the Zr₃Ta₂Ga₃C (0001) surface (P6₃/mcm, No. 193) was studied in r2SCAN, where its E_surf equals 2.3 J/m2.
Within HSE06, GaCrO4 (Cmcm) is found to have a largest local moment of 0.78 Bohr magnetons, a saturation magnetisation μ_0M_s of 0.00 T and a FM stabilisation energy against the most favourable competing order of -2 meV per magnetic atom.
Within r2SCAN, Ti4C3N (R-3m) is found to have a mean atomic volume of 10 Å³/atom.
LiTeO2Br (P21/m) was studied in r²SCAN+rVV10, where its density equals 4.80 g/cc, its decomposition energy (negative if stable) equals -7 meV per atom and its atomisation energy per atom equals 3.64 eV per atom.
Tl₄HfS₄ (P1̄, No. 2) was studied in r²SCAN+rVV10, where its ΔEf equals -0.9 eV per atom.
Within r2SCAN, a neutral nitrogen vacancy defect (Vac_{N}) in B₁₃C₃N₁₂ (P3̄m1, No. 164) (N-rich) is found to have a formation energy of 6.4 eV.
Within r²SCAN+rVV10, In3AsSe3 (Cm) is found to have a density of 5.33 g/cc, a decomposition energy (negative if stable) of 18 meV per atom and an atomisation energy per atom of 3.30 eV per atom.
the Li₂TlMgSbSe₄ (213̄0) surface (P6₃mc, No. 186) was studied in r²SCAN+rVV10, where its E_surf equals 0.5 J/m2.
TmAu₃ (I4/mmm, No. 139) was studied in r2SCAN, where its compression modulus equals 122 GPa.
Within r2SCAN, Ir2GeSb (P21/m) is found to have a magnetic moment per atom of 0.0 Bohr magnetons per atom.
Within r2SCAN, the NaYMgMoO₆ (110) surface (Pc, No. 7) is found to have an E_surf of 1.2 J/m2.
The (321) surface plane of dichromium boride (Cr₂B) (I4/mcm, No. 140) (ISPIN = 1) was studied in r2SCAN, where its E_surf equals 3.9 J/m2.
Cs₅Rb₁₀Cu₁₅SbO₄(AsO₄)₉ (Cm, No. 8) was studied in HSE06, where its computed band gap with SOC equals 3.23 eV.
CeFeGe₂ (P1̄, No. 2) was studied in r2SCAN, where its magnetic moment per atom equals 0.0 Bohr magnetons per atom.
TiCoGe (F-43m) was studied in r2SCAN, where its mean atomic volume equals 15 Å³/atom.
Zn₂NiAl₂F₁₄ (P3̄, No. 147) was studied in HSE06, where its computed smallest direct gap equals 3.37 eV.
Li₂In₂W₃TeO₁₆ (P2, No. 3) was studied in r2SCAN, where its ε_elec from r2SCAN equals 4.22.
the Ga₂(CN₂)₃ (011̄2) surface (R3̄c, No. 167) was studied in r2SCAN, where its E_surf equals 0.4 J/m2.
Ba2H2Te (I4/mmm) was studied in r²SCAN+rVV10, where its ΔEf equals -1.2 eV per atom.
Hf7Te8 (P4mm) was studied in r²SCAN+D4, where its magnetic moment per atom equals 0.0 Bohr magnetons per atom.
Within HSE06, AlGeTe (P6₃mc, No. 186) is found to have a computed smallest direct gap of 1.10 eV and a computed band gap with SOC of 1.04 eV.
Within r²SCAN+U, Ba₄ZnNi₂O₉ (P321, No. 150) is found to have a density of 6.38 g/cc.
Within r2SCAN, ZrIrP (Pnma) is found to have a mean atomic volume of 15 Å³/atom.
PbHf₆Ta₂Sb₄S₂₄ (P3̄1m, No. 162) was studied in r2SCAN, where its mean atomic volume equals 27 Å³/atom.